Computed values

## W4Mo5Se6S36 (P3), (0001) surface, against: water
band alignment (HSE06, as a correction to r2SCAN+rVV10) results
remark: about 0.3 eV less on a face of like energy
lower of the HER and OER driving forces at pH 7 for the most stable facet (HSE06): 0.52 eV